Simulation summary

MVS gives TaTiSi (P4/nmm) a density of states within about 0.2 eV of the Fermi level of 0.510 states/eV per atom. DFT-LDA predicts that ordered TiPdAuIn0.5Al0.5 (P-4m2) has a density of states within about 0.2 eV of the Fermi level of 0.584 states/eV per atom. r2SCAN+SOC predicts that MoNbW8 (P-1) ((001)-plane biaxial strain: -4.5%, cell clamped out of plane) (remark: doubtful) has a density of states within about 0.2 eV of the Fermi level of 0.401 states/eV per atom. AM05 predicts that ZnPt2ScLa (I-4m2) ((001) in-plane biaxial strain of +3%) has a density of states within about 0.2 eV of the Fermi level of 0.748 states/eV per atom, an energy relative to the unstrained cell of 13.13 meV/atom and a mean in-plane stress, positive in tension of 3.343 GPa. MS-PBEl gives Ga2CdNb (P4/mmm) a density of states within about 0.2 eV of the Fermi level of 0.583 states/eV per atom and a mean Fermi velocity of 4.659 10⁵ m/s. DFT-LDA predicts that Co3Ni (Pm-3m) (lattice fixed to that of MoCo3) has a density of states within about 0.2 eV of the Fermi level of 1.144 states/eV per atom, a mean Fermi velocity of 3.038 10⁵ m/s, a spin polarisation near the Fermi level of -71.50 % and a largest spin moment on one atom of 1.680 μB. rev-vdW-DF2 gives Ba2Ir2RhAuB4 (C222) a density of states within about 0.2 eV of the Fermi level of 0.356 states/eV per atom. r2SCAN meta-GGA gives ordered Hf0.5Zr0.5WGe (I4mm) (lattice fixed to that of HfZrV2Ge2) a density of states within about 0.2 eV of the Fermi level of 0.384 states/eV per atom. DFT-LDA predicts that InSc4N2S (P-6m2) has a density of states within about 0.2 eV of the Fermi level of 0.435 states/eV per atom. r2SCAN meta-GGA gives NiCuLaGe2 (I-4m2) (lattice fixed to that of LaCuAuGe2) a density of states within about 0.2 eV of the Fermi level of 0.496 states/eV per atom, a Drude plasma energy (mean over directions) of 4.660 eV, a Drude plasma energy (in the basal plane) of 4.265 eV, a Drude plasma energy (along c) of 5.363 eV, a resistivity times mean free path, ρλ (mean over directions) of 14.14 10⁻¹⁶ Ω m² and a resistivity times mean free path, ρλ (in the basal plane) of 16.41 10⁻¹⁶ Ω m². HSE06 hybrid DFT predicts that Sn2CGe (P6_3mc) has a density of states within about 0.2 eV of the Fermi level of 0.122 states/eV per atom. DFT (PBEsol) gives Zr2N (I4_1/amd) a density of states within about 0.2 eV of the Fermi level of 0.409 states/eV per atom, a Drude plasma energy (mean over directions) of 3.222 eV, a Drude plasma energy (in the basal plane) of 3.196 eV, a Drude plasma energy (along c) of 3.272 eV, a resistivity times mean free path, ρλ (mean over directions) of 20.49 10⁻¹⁶ Ω m² and a resistivity times mean free path, ρλ (in the basal plane) of 19.57 10⁻¹⁶ Ω m². mBEEF predicts that LiPt2B (P-3m1) has a density of states within about 0.2 eV of the Fermi level of 0.260 states/eV per atom and a mean Fermi velocity of 5.891 10⁵ m/s. DFT-LDA predicts that MgPtPd2 (P4/mmm) (+2% biaxial strain in the (001) plane, other dimensions held) has a density of states within about 0.2 eV of the Fermi level of 1.003 states/eV per atom, a mean Fermi velocity of 3.670 10⁵ m/s, an energy relative to the unstrained cell of 13.05 meV/atom and a mean in-plane stress, positive in tension of 6.813 GPa. In the lab, ZrC (Fm-3m) shows a shear modulus of 178 GPa (B1, 300 K), a Young's modulus of 400 GPa (B1), a C11 of 472 GPa (single crystal, 298 K, carbon-deficient, ZrC0.89 to ZrC0.94) and a C12 of 98.7 GPa (single crystal, 298 K, carbon-deficient, ZrC0.89 to ZrC0.94). DFT (PBEsol) gives rock salt ZrC (Fm-3m) a density of states within about 0.2 eV of the Fermi level of 0.153 states/eV per atom, a mean Fermi velocity of 5.575 10⁵ m/s, a shear modulus (Hill average) of 171.1 GPa, a Young's modulus (Hill average) of 413.5 GPa, an elastic constant C11 of 499.3 GPa and an elastic constant C12 of 105.2 GPa. r2SCAN meta-GGA predicts that ordered Hf0.2Zr0.8 (Immm) has a density of states within about 0.2 eV of the Fermi level of 0.810 states/eV per atom. r2SCAN+SOC predicts that IrRu2Ti3 (P4/mmm) has a density of states within about 0.2 eV of the Fermi level of 0.557 states/eV per atom. DFT-LDA gives CuW5 (P4/mmm) a density of states within about 0.2 eV of the Fermi level of 0.621 states/eV per atom. r2SCAN-L predicts that Zn2CuAs (Fm-3m) has a density of states within about 0.2 eV of the Fermi level of 0.223 states/eV per atom and a mean Fermi velocity of 8.249 10⁵ m/s. GAM predicts that NbAl5 (Cm) has a density of states within about 0.2 eV of the Fermi level of 0.401 states/eV per atom. BLYP gives NbW2 (Cmmm) a density of states within about 0.2 eV of the Fermi level of 0.455 states/eV per atom. HSE06 hybrid DFT predicts that SnZn2CaSi (I-4m2) has a density of states within about 0.2 eV of the Fermi level of 0.113 states/eV per atom. optB86b-vdW predicts that NiPt2Ru3 (P4/mmm) ((100) in-plane biaxial strain of +1.5%) has a density of states within about 0.2 eV of the Fermi level of 1.394 states/eV per atom, an energy relative to the unstrained cell of 9.057 meV/atom and a mean in-plane stress, positive in tension of 7.050 GPa. r2SCAN meta-GGA predicts that CoRuTa (P6_3/mmc) (+1.5% strain applied along the [0001] axis) has a density of states within about 0.2 eV of the Fermi level of 0.599 states/eV per atom, an energy relative to the unstrained cell of 3.664 meV/atom and a uniaxial stress, positive in tension of 5.673 GPa.